Computed values

TlInPaCl6 (P-31c)
functional: r²SCAN+rVV10
electron effective mass m*: 32.00 mₑ

Co2 Rh1 Si2 (P4/mbm)
functional: r²SCAN
average QTAIM atomic volume of Co: 10.8 Å³
average QTAIM atomic volume of Rh: 15.0 Å³
average QTAIM atomic volume of Si: 10.0 Å³

Cu1 Mg2 Ni3 (R-3m)
functional: r²SCAN
remark: metallic, and in good metals electrons carry most of the heat
Pugh's ratio B/G: 2.10
vl: 5.89 km s⁻¹
transverse wave speed cT: 3.18 km s⁻¹
Debye-averaged speed of sound: 3.55 km s⁻¹
Debye temperature (ΘD): 449 K
κph,min: 1.2 W/m-K

Ag2 Ba1 S1 Se1 (I4cm)
functional: r²SCAN+rVV10
mean atoms-in-molecules (AIM) charge on Ag: 0.31 e
mean atoms-in-molecules (AIM) charge on Ba: 1.45 e
mean atoms-in-molecules (AIM) charge on Se: -1.11 e
mean atoms-in-molecules (AIM) charge on S: -0.96 e

K2 Np1 S6 U1 (P21/c)
functional: r²SCAN+rVV10
electron effective mass m*: 23.00 mₑ

Cl6 Li2 Mn1 Sn1 (R3)
functional: r²SCAN+U
total magnetic moment per atom: 0.0 μ_B/atom

Co1 Cr1 Ni6 (Amm2)
functional: r²SCAN
volume magnetization μ0M: 0.27 T
spin polarization of the density of states at the Fermi level: -73 %

Hf2Al3 (P4/m)
functional: r²SCAN
absorption cross section per particle volume (C_abs/V) for a small sphere immersed in water, 400 to 700 nm: 13 μm²/μm³
absorption cross section per particle volume (C_abs/V) for a small sphere immersed in water, 700 to 1350 nm: 5.1 μm²/μm³

Pb3 Pd2 Rh1 Y2 Yb1 (Amm2)
functional: r²SCAN
worst-axis resistivity scaling figure of merit ρ0 × λ: 45.4 ×10⁻¹⁶ Ω m²

Ca2CmNbO6 (Pc)
functional: r²SCAN shifted to the HSE06 gap
589 nm refractive index for polarization 15° off the c-axis: 2.05
RI at 589 nm (along b): 2.08
n(589 nm) at 20° from the a axis: 2.09

Ca2FeSbO6 (P21/c)
functional: r²SCAN+U
2p orbital population per O atom (occupied states): 5.2
mean energy of the filled oxygen 2p states measured from the valence band edge: -2.23 eV

Al1 Rh1 U1 (P-62m)
functional: r²SCAN
absorption cross section per particle volume (C_abs/V) for a small sphere immersed in water, 400 to 700 nm: 13 μm²/μm³
absorption cross section per particle volume (C_abs/V) for a small sphere immersed in water, 700 to 1350 nm: 4.0 μm²/μm³

Ca3Pd4Al2 (C2/m)
functional: r²SCAN
plasma frequency: 4.69 eV
rms electron group velocity at EF: 6.36 ×10⁵ m/s
ρ0 × λ: 15.1 ×10⁻¹⁶ Ω m²
lowest Drude plasma frequency: 2.93 eV
Drude plasma energy (maximum over directions): 6.15 eV
best-axis ρλ: 9.71 ×10⁻¹⁶ Ω m²

HfZr2Ni4Bi2Sb2 (I-42m)
functional: HSE
computed VBM–CBM gap: 0.8 eV

Ti4Sn2N (Pbam)
functional: r²SCAN
g(EF): 0.84 per eV per atom

Nb5 Zr1 (Cmmm)
functional: r²SCAN
N_4d(EF) of Zr in states/(eV·Zr atom): 1.32
N_4d(EF) of Nb in states/(eV·Nb atom): 1.28

C22H16CoN14S2 (P-1)
functional: r²SCAN+rVV10
convex hull distance ΔE_hull: 266 meV atom⁻¹
cohesive energy: 5.11 eV/atom
calculated density: 1.75 g/cc

La4Ni3Sb8 (I-42m)
functional: r²SCAN+rVV10
5s orbital population per Sb atom (occupied states): 1.6
occupied Sb 5s band center relative to the Fermi level: -9.41 eV
5p orbital population per Sb atom (occupied states): 3.5
occupied Sb 5p band center relative to the Fermi level: -2.81 eV

Pd12 Ti1 Y3 (P4/mmm)
functional: r²SCAN
nearest-neighbour spacing d(Pd–Pd): 2.72 Å
dNN(Ti–Pd): 2.72 Å
dNN(Y–Pd): 2.86 Å

C2 Cs1 N5 (C2/c)
functional: r²SCAN
single-crystal elastic constant C44: 4.3 GPa
single-crystal elastic constant C55: 6.5 GPa
single-crystal elastic constant C66: 3.2 GPa
single-crystal elastic constant C15: 3.2 GPa
single-crystal elastic constant C25: 0.0 GPa
single-crystal elastic constant C35: 1.7 GPa

Ag1 Co1 S2 (P63/mmc)
functional: r²SCAN
convex hull distance ΔE_hull: 0.0 meV atom⁻¹
cohesive energy: 3.78 eV/atom
calculated density: 5.59 g/cc

Al1 Mg1 Pt4 Sc2 (P4/mmm)
functional: r²SCAN
ε′(633 nm): -8.6
absorptive part ε2 of the complex permittivity for 633 nm light: 11

Rb2TlAsF6 (R3)
functional: r²SCAN
ΔE(VB1–VB2): 1.54 eV

Ag4 Sn4 Y3 (Immm)
functional: r²SCAN
volume: 23 Å3/atom

Cu4 Ge4 Sr3 (Immm)
functional: r²SCAN
ΔEf: -0.4 eV/atom

Ni1 Rh1 Ti6 (I4/mmm)
functional: r²SCAN
3d orbital population per Ti atom (occupied states): 2.9
occupied Ti 3d band center relative to the Fermi level: -1.38 eV
3d orbital population per Ni atom (occupied states): 8.8
occupied Ni 3d band center relative to the Fermi level: -2.28 eV
4d orbital population per Rh atom (occupied states): 8.3
occupied Rh 4d band center relative to the Fermi level: -3.54 eV

Cs1 Cu1 K2 O2 (I4/mmm)
functional: r²SCAN
volume: 22 Å3/atom

Pd2NiAl (Fmmm)
functional: r²SCAN
dNN(Ni–Al): 2.51 Å
dNN(Pd–Al): 2.60 Å

Ba2 Fe1 O6 Zn1 (Fm-3m)
functional: r²SCAN+U
g(EF): 0.57 per eV per atom

BaCoOsO6 (P312)
functional: r²SCAN+U
convex hull distance ΔE_hull: 27 meV atom⁻¹
calculated density: 6.32 g/cc
formation energy E_f calculated with spin–orbit coupling (SOC): -1.714 eV/atom

Al3 Au1 La2 Zn4 (P-4m2)
functional: r²SCAN
average QTAIM atomic volume of La: 23.0 Å³
average QTAIM atomic volume of Au: 25.9 Å³
average QTAIM atomic volume of Zn: 20.9 Å³
average QTAIM atomic volume of Al: 15.0 Å³

Cu1 O1 Sb1 Se2 Sr1 (P21/m)
functional: r²SCAN shifted to the HSE06 gap
589 nm refractive index for polarization 42° off the c-axis: 2.55
n(589 nm) at 18° from the a axis: 4.13
RI at 589 nm (along b): 4.32